| compound | system | theory | remark | result |
|---|---|---|---|---|
| bare TiN(100) surface | surface N atom (bonded to 5 Ti, and to B of the adsorbate; 0.1 Å above the adsorbate-free surface's top heavy atom) beside intact adsorbed BMe3, surface coverage 0.86 nm⁻² | RPBE ΔSCF on r2SCAN+rVV10 geometries | its lab check passed, but had no case like this | core-level N 1s binding energy (from the Fermi level, calibrated to one measured line) 397.19 eV; core-level N 1s binding-energy shift (relative to the substrate's own line) -0.03 eV |
| Al2O3 (amorphous, 7.2 surface OH per nm²) | N atom (in C16H41HfN4; bonded to H, 2 C and Hf) of reacted Hf(NEt2)4 (turned into C16H41HfN4 (with H from the slab, on O)), surface coverage 0.45 nm⁻² | HSE06 ΔSCF on r2SCAN+rVV10 geometries | its lab check passed, but had no case like this; one small patch, and a learned potential made the glass; the surface is metastable, as it has a lower form; other products may be lower | core-level N 1s binding energy (from the vacuum level of the adsorbate-free surface, calibrated to one measured line) 404.30 eV |
| hydroxylated β-Ga2O3(010) (5.8 terminal OH/nm², 5.8 bridging OH/nm²) | N atom (in H3N2; bonded to 2 H and N; accepting an H bond from O, donating an H bond to O) of the adsorbed product of the step OH* + N2H4 → NHNH2* + H2O, surface coverage 0.73 nm⁻² | PBEsol ΔSCF on r2SCAN+rVV10 geometries | its lab check passed, but had no case like this; the product may have lower forms | core-level N 1s binding energy (from the vacuum level of the adsorbate-free surface, calibrated to one measured line) 404.72 eV |
| Si0.5Ge0.5(100), with OH on each dimer's Si and H on its Ge, on alternate sides of the row | N atom (in C11H24N3Zr; bonded to H, 2 C and Zr) of reacted ZrCp(NMe2)3 (turned into C11H24N3Zr (with H from the slab, on O)), coverage 0.82 per nm² | HSE06 ΔSCF on r2SCAN+rVV10 geometries | its lab check passed, but had no case like this; one random arrangement of the alloy; other products may be lower | core-level N 1s binding energy (from the vacuum level of the adsorbate-free surface, calibrated to one measured line) 404.51 eV |